Cr7Ir (I4/mmm, No. 139) by mBEEF (remark: doubtful) -> net magnetic moment μ 0.39 μB per atom
Ga2Al3PSb4 (R3m, No. 160), +4.5% shear, axes [0001] and [11-20] by r2SCAN+D4 -> E(ε) − E(0) 5.455 meV atom⁻¹, shear component of the stress tensor 1.438 GPa
CsTiO6Cl (P312, No. 149) by HSE06+BSE -> E_B of the lowest-lying direct exciton 1.102 eV
Y3B2 (R-3m, No. 166) by optB88-vdW -> formation energy from the elements 0.04 eV/atom
LaAuSTe (R-3m, No. 166) by vdW-DF-C09 -> electronic DOS in a window of about ±0.2 eV centered on the Fermi energy 0.014 states/eV per atom
Hf2ZrInC (P4/mmm) by SCAN -> electronic DOS in a window of about ±0.2 eV centered on the Fermi energy 0.498 states/eV per atom
Cu2GaAlSeS3 (P1, No. 1) by GAM -> average volume per atom 20.6 Å3/atom
Ti6PdAu (Pm-3, No. 200) by GGA-PBEsol -> isotropic Poisson ratio (VRH) 0.321, isotropic aggregate V_P 5.488 km s⁻¹, polycrystalline shear wave velocity 2.816 km s⁻¹, elastic-constant Debye temperature T_D 374.3 K
YZrSn (P4/nmm, No. 129) by HSE -> average volume per atom 26.2 Å3/atom
ordered Cd0.5Zn0.5O (Pmc2_1, No. 26) by GW (G₀W₀@r2SCAN) -> computed direct gap E_g,dir 0.974 eV
In3GaAl2Sb6 (Pmm2, No. 25) by GGA-PBEsol -> formation energy from the elements -0.08 eV/atom
CsBaAs (P4/nmm) by GGA-PBEsol -> hole conductivity effective mass (directional harmonic mean) 0.918 m_0, Hill shear modulus 5.19 GPa, Hill-averaged Young's modulus 13.92 GPa, C11 25.93 GPa, C12 3.72 GPa